Simulation summary

ZrO2:Mg (Pca2₁, 3.12% cation-site substitution, 1.56% of O sites vacant for charge balance), (001) film, +1% biaxial strain, Zr31MgO63 SQS cell, homogeneous polarization switching with polar and spacer layers interchanged by r2SCAN+rVV10 (remark: not checked against measurements; probably an upper bound) → barrier height for polarization switching 32.8 meV per formula unit
amorphous Ta2O5 surface with an OH density of 4.7 nm⁻², MoCl5 adsorbed on a full inhibitor layer of (dimethylamino)trimethylsilane (bound by SiMe3(NMe2) + H* → SiC3H9* + C2H7N; 3.9 per nm²), less one molecule per cell,, slab cell with a surface area of 1.27 nm² by transition-state theory on optB88-vdW//r2SCAN+rVV10 (remark: not checked against measurements; one patch of a glass that a learned potential made; the slab has a lower form; with estimated vibrations) → base-10 logarithm of the rate constant for desorption of the intact molecule in s⁻¹ at 250 °C 11.4, base-10 logarithm of the rate constant for desorption of the intact molecule in s⁻¹ at 400 °C 12.5
amorphous TiO2 with 4.1 OH per nm², reaction [C6H6N]* + Ru(tmm)(CO)3 → [C6H6N]Ru(tmm)(CO)2* + CO (Ru(tmm)(CO)3 = tricarbonyl(trimethylenemethane)ruthenium) at a full inhibitor layer of aniline (bound by aniline + OH* → C6H6N* + H2O; 2.7 per nm²), 1.46 nm² cell by rev-vdW-DF2//r2SCAN+rVV10 (remark: not checked against measurements; an unconfirmed saddle; one patch of a glass that a learned potential made) → energy of the transition state with respect to the separated reactants 1.18 eV, surface reaction barrier starting from the adsorbed state 1.98 eV
amorphous 1:3:6 indium-gallium-zinc oxide, Zn atom (neighbours O at 1.87, 1.96 and 1.98 Å; nearest metal Zn at 2.86 Å; 1.7 Å from the defect) with the most spin in its sphere at an O vacancy (charge +1; the missing O was bonded to 1 Ga and 3 Zn; nearest metals Zn at 1.7 Å, Zn at 1.9 Å, Zn at 2.2 Å, Zn at 2.9 Å and Ga at 2.9 Å) by HSE06 on r2SCAN geometries (remark: not checked against measurements; a learned potential made the glass; the isotropic part lacks core polarization; this form is never the stable one in HSE06) → ⁶⁷Zn isotropic hf coupling 174 MHz, smallest-magnitude ⁶⁷Zn A-tensor principal component 165 MHz, intermediate-magnitude principal value of the ⁶⁷Zn hyperfine tensor 167 MHz, ⁶⁷Zn HFC tensor principal value of greatest magnitude 191 MHz
CsCl-type NiAl(110) / O (6.9 atoms/nm²) / CsCl-type NiAl(110) stack, stacking from bottom to top, close-packed rows parallel by DFT (PBEsol) (remark: the same calculation in r2SCAN missed its lab check; an idealized interface; the parted faces rebuild) → W_sep,min 2.86 J/m²
Al [Fm-3m], substitutional-interstitial Mn-N pair (Mn on the Al site), 108-site supercell, pair distance 1.93 Å, no shared host neighbors, N coordinated to 3 Al by RPBE on rescaled r2SCAN geometries (remark: not checked against measurements; takes r2SCAN's k-mesh correction, which is too large for this functional) → binding energy Eb (positive values indicate an attractive interaction) -0.366 eV
reaction HF* → F* + H* on Si/Ti-terminated C54-TiSi2(131) (axes a < b < c) by RPBE//rev-vdW-DF2 (remark: not checked against measurements) → reaction energy with each species adsorbed separately -1.37 eV
aqueous cleavage of the Si-O bond of SiH2(OSiH3)-OSiH3 (a cluster model of hydrogen silsesquioxane) by water (helped by H3PO4), microsolvated by 3 extra waters, 1 mol/L etchant, associative route by B3LYP-D4/C-PCM (remark: this method missed its lab check) → increase in Gibbs energy at 25 °C across the pair of points setting the barrier in ωB97M-V 79.9 kJ mol⁻¹
Y2Ni2Ga [Immm], r2SCAN structure, axes a < b < c by HSE06 + Boltzmann transport with a constant mean free path (remark: the same calculation in r2SCAN missed its lab check; a component's sign depends on the scattering that is assumed; so anisotropic that a polycrystal's value can lie far from the mean) → initial slope dρ_H/dB of the ordinary Hall resistivity for B ∥ a at 295 K (negative if electron-like) -2.98 ×10⁻¹⁰ m³/C, ordinary low-field Hall coefficient RH for B ∥ b at 295 K (negative for electrons) 3.56 ×10⁻¹⁰ m³/C, 295 K low-field ordinary Hall coefficient (B along c, electrons negative, holes positive) 4.35 ×10⁻¹⁰ m³/C, low-field ordinary Hall constant at 295 K, averaged over field directions (positive if hole-like) 1.64 ×10⁻¹⁰ m³/C
one vanadium atom on an unsupported 1T-phase PtSe2 monolayer with one selenium vacancy on the upper side by r2SCAN+rVV10 (remark: this method missed its lab check) → energy at the top of the pass-through barrier, relative to the atom far from the sheet -2.55 eV, transition-state energy for passing through the sheet, relative to bulk V 2.36 eV, energy of the penetration transition state referenced to the adatom on the pristine sheet 0.39 eV
an adatom of W on free-standing monolayer h-BN by rev-vdW-DF2 (remark: the conduction band edge is a weakly bound state; such values missed their lab check) → donor ionization energy (+/0) 3.34 eV, Ec − ε(0/−) 0.56 eV
methylated amorphous SiO2 (a model of SiOCH), with 2.8 Si-CH3 and 1.4 OH per nm², reaction CF3COOH → C2HO2F3(CH3)* (in which the surface's Si-C bond parts, with what it took from the surface in brackets), 1.45 nm² cell by r2SCAN+rVV10 (remark: one patch of a glass that a learned potential made; the slab may have a lower form) → newly formed O-Si bond length in the product 1.61 Å, length of the new C-C bond in the product 1.51 Å